First-principles data

With r²SCAN+D3(BJ)-ATM, we obtain for C8H14O6Te2 (space group P-1) a CBM effective mass of 1.77 m₀. Calculations on ZnNbVO6 (space group Cm) (+1% uniaxial deformation along [100]) with PET-OMat-S (machine-learned potential) yield a ΔE vs. the undeformed cell of 0.412 meV atom⁻¹ and a tension-positive uniaxial stress of 1.081 GPa. With HSE06+D3(BJ), we obtain for C10H6Cl2N2S2 (space group P-1) (at 4 gigapascals) a calculated minimum vertical band gap of 2.990 eV and a hole effective mass mh* harmonically averaged over directions of 2.982 m₀. Calculations on fcc iron with LDA (VWN) yield a DOS near EF (about ±0.2 eV) of 1.519 states/eV per atom, a Fermi-surface average of vF of 2.582 10⁵ m/s, a spin polarization near the Fermi level of -41.23 % and a maximum local spin moment of 2.506 μ_B. In experiments on Fe (Fm-3m), the ordered moment is 0.7 μB (γ, for Fe, neutron diffraction). With r²SCAN, we obtain for Sc7Ge2Te2 (space group Imm2) a DOS near EF (about ±0.4 eV) of 0.883 states/eV per atom. Calculations on InGa6As3Sb4 (space group R3m) ((0001)-plane biaxial strain: -3%) with r²SCAN yield a cell length a of 4.117 Å, a unit cell dimension c of 74.03 Å, a calculated density of 5.706 g/cm³, an average distance from each atom to its closest neighbor of 2.534 Å, a smallest first-neighbour distance of gallium of 2.449 Å and a maximum first-shell bond length around gallium of 2.659 Å. Calculations on CoPtPdNi (space group P2/m) with LDA yield a DOS near EF (about ±0.2 eV) of 1.385 states/eV per atom, a Fermi-surface average of vF of 2.598 10⁵ m/s, a spin polarization near the Fermi level of -71.94 % and a maximum local spin moment of 2.001 μ_B. Calculations on PoBiBr (space group P3m1) (uniaxial [11-20] strain of +3%, laterally clamped) with HSE06+D3 yield a calculated minimum vertical band gap of 1.195 eV, a median energy of optical transitions of 3.852 eV, a ΔE vs. the undeformed cell of 3.897 meV atom⁻¹ and a tension-positive uniaxial stress of 1.412 GPa. With CHGNet 0.3.0 (machine-learned potential), we obtain for VFe5S8 (space group Pm) ((001)-plane biaxial strain: -0.8%) a mean atomic volume of 16.0 Å3/atom. Calculations on RuPtRhAl (space group F-43m) with MACE-MPA-0 (machine-learned potential) yield a second-order elastic constant C11 of 213.9 GPa, a second-order elastic constant C12 of 230.3 GPa and a second-order elastic constant C44 of 60.37 GPa. Calculations on RhCoPtAl (space group Pmmm) (spins 120° spiral) with LDA yield a maximum local spin moment of 1.212 μ_B and an energy relative to the state initialized with parallel spins of -12.37 meV per Co atom. With OFR2, we obtain for TaNb3As4Se4 (space group C2) a calculated energy gap of 0.00 eV.